Calculated properties

Calculations on ScB5N6 (space group P-6m2, hexagonal) with LDA yield a near-Fermi-level density of states (DOS, window half-width ≈ 0.4 eV) of 0.128 states/eV per atom.